Simulation summary

the aqueous cleavage of the Si-C bond of SiF3-CH3 (a cluster model of a low-k organosilicate) by water (3 further explicit waters, in pure water, associative path) was studied in PBE0-D3(BJ)/SMD//B3LYP-D4 (remark: this method missed its lab check), where its Gibbs free energy barrier at 25 °C (largest rise from the reactants or any preceding minimum) equals 147.9 kJ/mol and its log10(k_Eyring/s⁻¹) per bond at 25 °C in pure water equals -13.1.